Simulation summary

InTaF6 (Fm-3m) by DFT-r2SCAN => 5s-projected electron count per In site in the occupied bands 2.0, VBM-referenced center of mass of the occupied In 5s partial DOS -0.46 eV, 5p-projected electron count per In site in the occupied bands 0.3, VBM-referenced center of mass of the occupied In 5p partial DOS -4.82 eV, 5d-projected electron count per Ta site in the occupied bands 2.0, VBM-referenced center of mass of the occupied Ta 5d partial DOS -5.57 eV
Sn2MgScBa (I-4m2) by DFT-r2SCAN => N(EF) 0.68 per eV per atom